hexagonal LiCaAs (P6₃/mmc, hexagonal)
functional: PET-OMat-S (machine-learned potential)
lowest optical phonon at the zone centre (negative if imaginary): 68.88 cm⁻¹

orthorhombic Cu₂Si (Immm, orthorhombic)
functional: r2SCAN+D3(BJ)
volume: 11.7 Å³ per atom

RbTaF6 (Fm-3m), +2% uniaxial strain along [001], other dimensions held
functional: DFT (PBEsol)
energy relative to the unstrained cell: 0.931 meV/atom
uniaxial stress, positive in tension: 0.527 GPa

rhombohedral Sn₂GeSi₅ (R3m, rhombohedral)
functional: PET-OMat-S (machine-learned potential)
volume: 24.3 Å³ per atom

hexagonal SrAl₂O₄ (P6₃22, hexagonal)
functional: MACE-MPA-0 (machine-learned potential)
remark: without LO-TO splitting
top optical phonon: 1001 cm⁻¹

Nb2Ta2CN3 (Pm)
functional: r2SCAN+D3(BJ)-ATM
volume: 10.9 Å³ per atom

monoclinic TiAl₆ (C2/m, monoclinic)
functional: MACE-MPA-0 (machine-learned potential)
energy of formation: -0.11 eV per atom

Al4GaNPAs3 (Cm)
functional: DFT (PBEsol)
highest zone-centre vibration of the computed cell: 684.5 cm⁻¹
energy of mixing from Ga5NPAs3 and Al5NPAs3 in the Cm structure: 26.28 meV/atom

trigonal InGaAlP₃ (P3m1, trigonal)
functional: GFN1-xTB (tight binding)
shear modulus (Hill average): 32.58 GPa
Young's modulus (Hill average): 84.73 GPa
elastic constant C11: 117.3 GPa
elastic constant C12: 49.07 GPa
elastic constant C13: 42.34 GPa
elastic constant C33: 135.2 GPa

rhombohedral Ca₃Lu₄O₉ (R32, rhombohedral)
functional: DFT-LDA
remark: doubtful: it includes the strain energy of another functional's geometry
energy of formation: -3.61 eV per atom

cubic MgTi₂O₄ (Fd3̄m, cubic)
functional: DFT (PBEsol)
remark: without LO-TO splitting
top optical phonon: 645 cm⁻¹

tetragonal CsRbH₂Cl₄ (I422, tetragonal)
functional: PET-OMat-S (machine-learned potential)
lowest optical phonon at the zone centre (negative if imaginary): 38.37 cm⁻¹

rhombohedral Mg₃In₂O₆ (R3m, rhombohedral)
functional: DFT-LDA
hole mass (harmonic mean over directions): 2.340 m_e

tetragonal Cs₃Ag₂I (P4/mmm, tetragonal)
functional: r2SCAN meta-GGA
volume: 45.9 Å³ per atom

monoclinic TaNb₃CN (Cm, monoclinic)
functional: r2SCAN meta-GGA
volume: 13.9 Å³ per atom

orthorhombic Mg₂Hf₅Zr₃Zn₂ (Imm2, orthorhombic)
functional: r2SCAN meta-GGA
longitudinal speed of sound in a polycrystal: 4.098 km/s
transverse speed of sound in a polycrystal: 2.257 km/s
elastic Debye temperature: 270.1 K

tetragonal Ga₂PN (P4/mmm, tetragonal)
functional: vdW-DF-cx
remark: doubtful: it includes the strain energy of another functional's geometry
energy of mixing from GaN and GaP in the Fm-3m structure: 397.3 meV/atom

TiNbMoAl5 (P4/mmm)
functional: DFT-LDA
density of states within about 0.2 eV of the Fermi level: 0.654 states/eV per atom

orthorhombic Cs₂Au₂ZnHgTe₄ (C222, orthorhombic)
functional: DFT (PBEsol)
hole mass (harmonic mean over directions): 0.527 m_e
shear modulus (Hill average): 4.66 GPa
Young's modulus (Hill average): 12.81 GPa
highest zone-centre vibration of the computed cell: 194.8 cm⁻¹
energy of mixing from CsAuHgTe2 and CsAuZnTe2 in the Cmme structure: 1.859 meV/atom
Poisson's ratio (Hill average): 0.374

trigonal Rb₂LiAlF₆ (P3̄m1, trigonal), -3% isotropic strain within the (112̄0) plane
functional: HSE06 hybrid DFT
theoretical band gap: 9.41 eV

cubic TiNiCuZn (F4̄3m, cubic)
functional: HISS
theoretical band gap: 0.00 eV

rhombohedral RbNa₂LaI₆ (R3, rhombohedral)
functional: HSE06 hybrid DFT
theoretical smallest direct gap: 4.597 eV

SrMg5N2Sb2 (I4/mmm)
functional: DFT-LDA
remark: doubtful: the cell and its end members may not have kept one structure
energy of mixing from Sr3NSb and Mg3NSb in the Pm-3m structure: 57.22 meV/atom

tetragonal Sm₂ZnAl (P4/mmm, tetragonal), lattice fixed to that of Sm₂ZnIn
functional: DFT (PBEsol)
remark: without LO-TO splitting
top optical phonon: 185 cm⁻¹